| formula | space group | system | functional | result |
|---|---|---|---|---|
| BeCdO2 | Pmn21 | - | N12 | lowest zone-center optical phonon frequency (negative if imaginary) 77.77 cm-1; mean high-frequency relative permittivity 4.710; long-wavelength refractive index n∞ averaged over polarisation directions 2.170 |
| ordered Rb2Se0.5S2.5 | #8 | - | r2SCAN | lowest zone-center optical phonon frequency (negative if imaginary) 45.40 cm-1; mean high-frequency relative permittivity 3.727; long-wavelength refractive index n∞ averaged over polarisation directions 1.930 |
| hafnium platinum oxide HfPtO4 | #109 | - | PBEsol | lowest zone-center optical phonon frequency (negative if imaginary) 84.16 cm-1 |
| chalcopyrite CuGaS2 | I-42d | -3% uniaxial strain along [110] | r2SCAN | lowest zone-center optical phonon frequency (negative if imaginary) 83.62 cm-1 |
| Mo2Co3Pt intermetallic | #187 | - | r2SCAN | lowest zone-center optical phonon frequency (negative if imaginary) 58.71 cm-1 |
| ordered Zr0.5Ti0.5Te2 | #10 | shear strain of +5.4% between the [010] and [100] directions | r2SCAN+D3(BJ) | lowest zone-center optical phonon frequency (negative if imaginary) 76.81 cm-1 |
| ordered LaBr2I0.5Cl0.5 | #38 | pressure: 2 GPa | r2SCAN | lowest zone-center optical phonon frequency (negative if imaginary) 55.88 cm-1; mean high-frequency relative permittivity 4.438; long-wavelength refractive index n∞ averaged over polarisation directions 2.107 |
| CoNi5 | P4/mmm | -1.6% uniaxial strain along [110] | PBEsol | lowest zone-center optical phonon frequency (negative if imaginary) 110.6 cm-1 |
| ordered Nb0.5Ta0.5Al | #65 | - | r2SCAN | lowest zone-center optical phonon frequency (negative if imaginary) 100.6 cm-1 |
| FeB-type TiSi | #62 | shear strain of +3.38% between the [100] and [010] directions | r2SCAN | lowest zone-center optical phonon frequency (negative if imaginary) 173.4 cm-1 |
| Sn7C | P-43m | - | PBEsol | lowest zone-center optical phonon frequency (negative if imaginary) 35.79 cm-1 |
| Pd2InTi intermetallic | #123 | - | MACE-MPA-0 (machine-learned potential) | lowest zone-center optical phonon frequency (negative if imaginary) 74.53 cm-1 |